First-principles data

Task: estimate the RPBE + transition-state theory with r2SCAN vibrations result for the surface vacancy V_W on Si/W-terminated WSi2(103) (C11b structure) (ideal, unreconstructed surface) (remark: the same calculation in r2SCAN missed its lab check on pure metals' adatoms; a lower path may exist; may not be converged with the cell's size; uses lower magnetic states in which it wasn't relaxed; this ideal face wouldn't be stable in equilibrium).
Answer: log10 of the defect's own diffusion coefficient in cm²/s at 300 °C (along [010]) -26.4